Calculated properties

In experiments on Mg (P63/mmc), a = 3.209, c = 5.211 Å (hcp, 298 K).
Task: estimate the r2SCAN result for hcp Mg in P6<sub>3</sub>/mmc, no. 194 (remark: doubtful: the k-mesh, or the interpolation on it, may be too coarse).
Answer: lattice constant a 3.145 Å, lattice constant c 5.252 Å and mean distance to the nearest neighbour 3.145 Å

Task: estimate the LDA result for tetragonal HfTiN<sub>2</sub> in P4/mmm, no. 123.
Answer: lattice constant a 3.063 Å, lattice constant c 4.330 Å, density 10.40 g/cm³, mean distance to the nearest neighbour 2.165 Å and shortest distance between two atoms 2.165 Å

Q: What does PBEsol give for the (111) surface of AcH2 in Fm-3m (10.1 Å film)?
A: The surface energy is 0.7 J/m2.

Task: estimate the PBEsol result for a neutral Sn vacancy in a sheet of Sn2GeSe6 (27-atom cell).
Answer: height between the outermost atoms 4.005 Å, mean outward shift of the defect site's first shell of neighbours 0.232 Å and largest shift of a host atom 1.126 Å

Experimentally, RuTe2 (pyrite type, Pa-3) has a formation enthalpy of -179 kJ/mol (298 K).
Task: estimate the r2SCAN result for orthorhombic RuTe<sub>2</sub> (remark: doubtful: it includes the strain energy of another functional's geometry).
Answer: formation energy -0.4 eV/atom

Task: estimate the vdW-DF result for rhombohedral Ta<sub>2</sub>VMoO<sub>6</sub> in R3, no. 146 (remark: doubtful: it includes the strain energy of another functional's geometry).
Answer: energy of mixing from V3MoO6 and Ta3MoO6 in the R3 structure -79.34 meV/atom

Task: estimate the SevenNet-l3i5 (machine-learned potential) result for N substituting for O (next to 1 Al and 1 Ta) in Pb2AlTaO6 in P4/mmm (1 in 18).
Answer: substitution energy 4.5 eV

Task: estimate the PBE result for the (010) surface of PtPdSi2 in Pmc21 (18.0 Å film).
Answer: density of states within about 0.2 eV of the Fermi level 0.415 states/eV per atom

Q: What does PBE give for an orthorhombic ZrTaMo(0 1 0) slab in Cmmm, no. 65 (20.8 Å film)?
A: The work function is 4.2 eV.

Task: estimate the PBE+D3(BJ) result for 1T-HfSe<sub>2</sub>.
Answer: formation energy -1.3 eV/atom

Q: What does HSE06 give for a sheet of monoclinic WMoTe<sub>4</sub> in Cm, no. 8 (1 layer)?
A: The electron affinity is 3.6 eV.

Q: What does HSE06@PBE give for a tetragonal InAl<sub>2</sub>P<sub>3</sub>(1 0 0) slab in I-4m2, no. 119 (7.9 Å film)?
A: The calculated smallest direct gap is 2.493 eV.

Task: estimate the PBEsol result for Ta substituting for Nb (site 2 of 3) in WNb3 in Pmmm (under -0.8% of biaxial strain in the (100) plane ({110} on the underlying cubic axes), 1 in 24).
Answer: substitution energy 0.0 eV

Q: What does PBEsol give for the (110) surface of SnP in I4mm (10.8 Å film)?
A: The surface energy is 0.6 J/m2.

Task: estimate the HSE06@PBE result for V<sub>S</sub><sup>0</sup> in trigonal In<sub>4</sub>Se<sub>3</sub>S in P3m1, no. 156 (32-atom cell).
Answer: calculated widest gap near the Fermi level 0.792 eV and calculated gap between filled and empty levels 0.792 eV

Q: What does PBE give for SnGeO4 in Cmmm?
A: The calculated band gap is 0.2 eV.